First-principles data

| Formula | Case | Method | Remark | log10 relative uptake rate (H-terminated Si vs. SiO₂, 150 °C, lower limit) | log10 relative uptake rate (H-terminated Si vs. SiO₂, 250 °C, lower limit) | log10 relative uptake rate (H-terminated Si vs. SiO₂, 350 °C, lower limit) | High end of the range of log10(rate of uptake on Si with H termination / rate on SiO₂) at 150 °C | High end of the range of log10(rate of uptake on Si with H termination / rate on SiO₂) at 250 °C | High end of the range of log10(rate of uptake on Si with H termination / rate on SiO₂) at 350 °C |
|---|---|---|---|---|---|---|---|---|---|
| dimerized Si(100) (2×1) with one Si-H bond on every dimer atom vs. a-SiO₂ with [OH] = 4.1 nm⁻² | initial uptake of tricarbonyl(1,3-cyclohexadiene)ruthenium with no inhibitor, gas-phase precursor at a pressure of 10 Pa | transition-state theory on HSE06-D3(BJ)//r2SCAN+rVV10 (no better than guessing on published processes) | r2SCAN+rVV10 missed its lab check on sticking probabilities; first steps on ideal surfaces, not a film's selectivity; one patch of a glass that a learned potential made; the limits are for a further step that takes 1 s or no time; the slab has a lower form; this approach missed its lab check on selectivity; uptake on SiO2 may be too low | -8.8 | -9.1 | -7.7 | 0.5 | 1.7 | 1.5 |